Crystal; Symmetry; Case; Functional; Remark; Result
isolated slab with 8 metal-atom layers built from bulk antipolar Pbca ZrO₂ in the (100) orientation; -; indices based on a 10.1 × 5.3 × 5.1 Å unit cell, bare surfaces; r²SCAN+rVV10; not checked against measurements; "surface energy γ (mean of both faces) 2.12 J m-2; E − E(bulk monoclinic P21/c) 463.0 meV per cation; parent-crystal ΔE vs. bulk monoclinic (P21/c) 21.0 meV per cation; absolute value of the vacuum-level discontinuity across the film 0.00 eV"
unsupported (001) nanosheet comprising 2 cationic layers of orthorhombic Pca21-Hf₀.₅Zr₀.₅O₂; -; adsorbed OH⁻/H⁺ pairs at 1 per 26 Å² (anion on the positive face, cation on the negative), alternately stacked Hf and Zr planes, polar direction parallel to c; r²SCAN+rVV10; "not checked against measurements; it may have no barrier to the lower form; only metastable"; "surface energy γ (mean of both faces, relative to the crystal and free H2O at 0 K) 1.34 J m-2; formation energy relative to monoclinic P21/c bulk and gas-phase H₂O at 0 K 1149.0 meV per cation; ΔE above the lowest-energy configuration found for the same film 10 meV per cation"
unsupported (010) nanosheet comprising 4 cationic layers of orthorhombic Pca21-HfO₂; -; polar axis along c, in-plane lattice parameters relaxed, areas refer to the as-cut cell, clean surfaces; r²SCAN+rVV10; not checked against measurements; "surface energy γ (mean of both faces) 2.29 J m-2; E − E(bulk monoclinic P21/c) 983.6 meV per cation; parent-crystal ΔE vs. bulk monoclinic (P21/c) 44.8 meV per cation; absolute value of the vacuum-level discontinuity across the film 0.00 eV"
a free-standing (10-11) film of 6 cation layers cut from hexagonal (P-3m1) La2O3; -; indexed on a 3.9 × 3.9 × 6.1 Å cell, bare; HSE06 on r²SCAN+rVV10 geometries; not checked against measurements; "surface energy γ (mean of both faces) 1.20 J m-2; energy relative to the bulk hexagonal (P-3m1) phase 341.9 meV per cation; absolute value of the vacuum-level discontinuity across the film 0.01 eV"
cobalt monosilicide; P2₁3, cubic; (201)-oriented surface, outer planes as cut: Si/Co/Co/Co at depths of 0.0/0.2/0.3/0.8 Å; optB88-vdW//rev-vdW-DF2; not checked against measurements; surface energy γ (at mid-range chemical potentials) 2.67 J m-2
freestanding Al₂O₃ thin film with (001) surfaces and 5 cation layers derived from the bulk θ structure (C2/m); -; indices based on a 11.8 × 2.9 × 5.6 Å unit cell, bare surfaces; HSE06 on r²SCAN+rVV10 geometries; not checked against measurements; "surface energy γ (mean of both faces) 1.97 J m-2; energy relative to the bulk α (corundum, R-3c) phase 465.4 meV per cation; energy of the crystal that it was cut from relative to the bulk α (corundum, R-3c) phase 44.9 meV per cation; absolute value of the vacuum-level discontinuity across the film 0.34 eV"
dinickel silicide; Pnma, orthorhombic; (110)-oriented surface, outer planes as cut: Ni/Ni/Si/Si at depths of 0.0/0.4/0.5/0.7 Å, axes: 5.0 × 3.7 × 7.0 Å; rev-vdW-DF2; not checked against measurements; surface energy γ 2.21 J m-2
6-cation-layer free-standing (0001) slab of hexagonal wurtzite AlN (P63mc); -; OH⁻/H⁺ adsorbed on the positive/negative polar surface, 3 of each per 2×2 supercell of area 33 Å²; one-shot HSE06 on r²SCAN+rVV10 orbitals and geometries; not checked against measurements; "surface energy γ (mean of both faces, relative to the crystal and free H2O at 0 K) -0.04 J m-2; formation energy from bulk wurtzite (P63mc) and free H₂O molecules at 0 K -6.5 meV per cation"